Compound & System & Theory & Pt 6s share of the extra electron's orbital in the relaxed anion [%] & Pt 5d share of the extra electron's orbital in the relaxed anion [%] & C 2p share of the extra electron's orbital in the relaxed anion [%] & Root-mean-square radius of the extra electron's orbital in the relaxed anion [Å] \\
\hline
gaseous PtMe & name: methylplatinum & ωB97M-V//ωB97X-D3(BJ) & 61 & 33 & 5 & 1.8 \\